First-principles data

Calculations on an O atom (bonded to 3 In; 2.95 Å from the defect) at an O vacancy with one H 2.8 Å away (charge -1; as H on metal; the missing O was bonded to 4 In; the metals nearest to the vacant site are In at 1.7 Å, In at 2.0 Å, In at 2.2 Å, In at 2.4 Å and Ga at 3.4 Å) in amorphous 3:2:1 indium-gallium-zinc oxide with r2SCAN meta-GGA (remark: such values missed their lab check; a learned potential made the glass; it may ionize in a larger cell; metals trap two of the electrons, and in HSE06 such forms are almost never as stable as charge +1) yield a quadrupole coupling C_Q of ¹⁷O of 5.88 MHz and a field-gradient asymmetry η of 0.50.
Calculations on Mn_Si in zinc-blende Si₀.₅Ge₀.₅ (an ordered alloy, charge -2, spin 5/2, about Td symmetry, nucleus: Si with 4 Ge at 2.37 to 2.41 Å, 3.94 Å from the atom with the most spin, mean of 12 alike) with r2SCAN on HSE06 geometries (remark: a mean over unlike nuclei or directions; the isotropic part lacks core polarization) yield an isotropic ²⁹Si hyperfine coupling a of -6.00 MHz and an axial ²⁹Si hyperfine coupling b (A∥ = a + 2b) of -0.41 MHz.
Calculations on [WO₂(C₇H₄O₃)(OH)₂]²⁻(aq) (distorted octahedral, singlet, ligand bound by 1 carboxyl O and 1 phenolic O; ligand, in any protonation state: salicylate) with B3LYP-D4/C-PCM with no outer waters yield a bond length from W to the ligand's phenolic O of 2.095 Å, a bond length from W to the ligand's carboxyl O of 2.201 Å, a shortest bond length from W to oxo of 1.754 Å, a longest bond length from W to oxo of 1.760 Å and a bond length from W to hydroxide of 1.991 Å.
Calculations on a Zn atom (bonded to 4 O at 1.92 to 2.09 Å) in amorphous 5:1:6 indium-gallium-zinc oxide (defect-free, quenched sample 7) with LAK on r2SCAN geometries (remark: such values missed their lab check; a learned potential made the glass; the sign means little, as η is near 1) yield a quadrupole coupling C_Q of ⁶⁷Zn of -22.2 MHz.
Calculations on CH₄ adsorbed on Al-terminated D023-ZrAl₃(110) with rev-vdW-DF2 yield a C-H bond length within the adsorbate of 1.10 Å.
With HSE06 hybrid DFT, we obtain for P_Si in zircon (O₄SiZr) (net spin 1 μB at charge -2 and 0 μB at charge -3, in a metastable form at charge -2) (remark: it has rearranged away from the named sites; one charge is never the lowest (negative U)) a transition level above valence band (-2/-3) of 4.96 eV and a transition level below conduction band (-2/-3) of 1.50 eV.
With LAK on r2SCAN geometries, we obtain for a Ga atom (bonded to 4 O; 2.71 Å from the defect) at an O vacancy holding two H (charge 0; as two H on metals; the missing O was bonded to 3 Ga; nearest metals Ga at 1.7 Å, Ga at 1.9 Å, Ga at 2.1 Å, Zn at 2.9 Å and Ga at 3.0 Å) in amorphous Ga-Zn mixed oxide with a molar Ga-to-Zn ratio of 5:1 (remark: such values missed their lab check; a learned potential made the glass) a quadrupole coupling C_Q of ⁷¹Ga of -8.7 MHz.
Calculations on the reaction Ga(CH3)3(g) + H* → Ga(CH3)2* + CH4(g) (exchange with a surface group; the two bonds swap partners) at a surface Ge atom on hydrogen-passivated germanium (110) surface (1.36 nm² cell) with rev-vdW-DF2//r2SCAN+rVV10 (remark: not checked against measurements) yield an activation barrier (from the adsorbed state) of 0.99 eV, a transition-state energy (relative to the separated reactants) of 0.60 eV, a reverse barrier (from the adsorbed products) of 1.80 eV and an overall barrier (largest rise from any state to a later one, desorption included) of 0.99 eV.
With rev-vdW-DF2, we obtain for the transition state for diffusion of P into the Si/Ti-terminated TiSi(210) surface (axes b < c < a, 1.0 P atoms/nm², between its most stable site up to 2.15 Å deep and that 2.15 to 4.3 Å deep) (remark: the saddle leads to a state with a displaced host atom) a largest displacement of a host atom of 1.11 Å and a strain energy of the host lattice of 3.31 eV.
With r2SCAN meta-GGA, we obtain for indium substituting for aluminum near the interface of amorphous Al₂O₃ on amorphous InGa₃Zn₂O₈ (2.3 Å into the amorphous Al2O3 from interface 2, at a site bonded to 4 O) (remark: one site in one model; shallow levels aren't counted) a stable charge with the Fermi level at the VBM of amorphous InGa3Zn2O8 of 2 e and a stable charge with the Fermi level at the CBM of amorphous InGa3Zn2O8 of 0.00 e.
With r2SCAN ΔSCF on r2SCAN+rVV10 geometries, we obtain for a surface O atom (bonded to 2 Zr, and to O of the adsorbate; 0.3 Å below the adsorbate-free surface's top heavy atom) beside adsorbed atomic O on ZrO₂(-111) (monoclinic, hydroxylated, bridging OH at 4.5 nm⁻²) (coverage 0.75 per nm²) (remark: its lab check passed, but had no case like this; a bond of the surface opens; less sure, as electrons probably drifted into a level that the hole pulls down) a core-level O 1s binding energy (from the vacuum level of the adsorbate-free surface, calibrated to one measured line) of 536.58 eV, a core-level O 1s binding-energy shift (relative to the substrate's own line) of 1.92 eV and a final-state (screening) part of the O 1s shift (relative to the substrate's own line) of 0.17 eV.
Calculations on a neutral Sb atom on N's site in AlN(11-20) (clean surface) (1.07 nm² cell) with r2SCAN+rVV10 (remark: this method missed its lab check; includes a rearrangement of the surface) yield a segregation energy from the fifth atomic layer to the top atomic layer (negative if favourable) of -7.61 eV, a segregation energy from the fifth atomic layer to the second atomic layer (negative if favourable) of -1.72 eV, a segregation energy from the fifth atomic layer to the third atomic layer (negative if favourable) of -0.68 eV and a segregation energy from the fifth atomic layer to the fourth atomic layer (negative if favourable) of -0.12 eV.